DFT results

- polar orthorhombic (Pca21) ZrO2 with Y on 6.25% of the cation sites and Nb on 6.25% of the cation sites, (001) film at +2% biaxial strain, one quasi-random Zr28Y2Nb2O64 cell, single domain, axis 1 the long one and 3 along the polarization as counted from fluorite: PBEsol (remark: not checked against measurements) out-of-plane d33,f of a substrate-clamped film -7.23 pm/V
- F-covered α-cristobalite SiO2(101), 4.9 F per nm², etch step (*O)2SiF2 + HF(g) + H2O(g) → (*O)SiF3 + *OH + H2O(g) (HF breaking the Si-O back bond, with H2O as the proton's relay; once the site has reacted with 1 HF), 1.63 nm² cell: transition-state theory on ωB97M-V//r2SCAN+rVV10 (remark: r2SCAN+rVV10 missed its lab check on barriers) log10 of the rate constant (s⁻¹) from the adsorbed state at 25 °C -1.5, log10 of the rate constant (s⁻¹) from the adsorbed state at 250 °C 3.6, log10 of the rate constant (s⁻¹) from the adsorbed state at 600 °C 6.2
- the gas-phase dissociative ionization e⁻ + GeCl2(NH3) → GeCl(NH3) + Cl⁺ + 2 e⁻: PBE0-D3(BJ)//ωB97X-D3(BJ) (remark: not checked against measurements) thermodynamic threshold (T = 0 K) 17.11 eV
- sinoite (disilicon dinitride oxide), complex formed by the N vacancy and substitutional C on the N site (VN–CN), charge +3, spin 1/2, about C1 symmetry, nucleus: Si with 1 O at 1.61 Å, 2 N at 1.71 to 1.72 Å and 1 C at 1.81 Å, 1.81 Å from the atom with the most spin: HSE06 (remark: the isotropic part lacks core polarization) smallest-magnitude principal value of the ²⁹Si hyperfine tensor 28.2 MHz, ²⁹Si principal hyperfine coupling constant (intermediate in magnitude) 30.2 MHz, ²⁹Si principal hyperfine coupling constant of largest magnitude 32.0 MHz
- (-111)-oriented monoclinic HfO2 after surface hydroxylation (2.3 × 10¹⁴ terminal and 2.3 × 10¹⁴ bridging OH groups/cm²), O atom (bonded to H and C, and to Hf of the surface; donating an H bond to O) of intact adsorbed iPrOH, coverage 0.76 per nm²: r2SCAN on r2SCAN+rVV10 geometries Q_Bader of O (ground state) -1.26 e, QTAIM charge of O in the presence of the core hole, including the hole's charge -0.77 e, increase in the adsorbate's Bader electron population with the core hole (an overestimate of the charge transfer) 0.18
- interstitial H in amorphous In-Ga oxide (In:Ga = 1:1): HISS (remark: a learned potential made the glass; not checked against measurements; leaves out levels buried in the valence band; some of its traps are shallow in r2SCAN, and may ionise in a larger cell) standard deviation over sites of the filled Kohn-Sham defect level (charge -1, as a hydroxyl beside two trapped electrons) 0.47 eV
- c-elemental silicon, complex formed by H in an interstitial position and a substitutional Au impurity (H_i–Au_Si), charge -1, spin 1/2, about C1 symmetry, nucleus: Si with 4 Si at 2.36 to 2.37 Å, 7.72 Å from the atom with the most spin: DD-PBE0 on HSE06 geometries (remark: the isotropic part lacks core polarization) A_iso(²⁹Si) -24.3 MHz, axial component b of the ²⁹Si hyperfine tensor (A∥ = a + 2b) -4.10 MHz
- tetragonal ZrO2 in P42/nmc with Y at 6.25% and Si at 3.12% of the cation sites and O vacancies at 1.56% of the O sites for charge neutrality, stress-free, one quasi-random Zr29Y2SiO63 cell: r²SCAN (remark: not checked against measurements) average high-frequency dielectric constant ε∞ 4.90